At the rev-vdW-DF2 on r2SCAN+rVV10 geometries level, Nb adatom on a free-standing GaSe monolayer containing a single top-layer Se vacancy (remark: the same calculation in r2SCAN+rVV10 missed its lab check) shows a binding energy at the most stable site, relative to the free atom (positive = bound) of 6.13 eV, an energy at the penetration transition state, referenced to the free atom of -2.43 eV, a most favourable site energy, adatom on the perfect sheet taken as zero of -4.46 eV and a relative energy of the pass-through transition state (zero: adatom on pristine sheet) of -0.76 eV.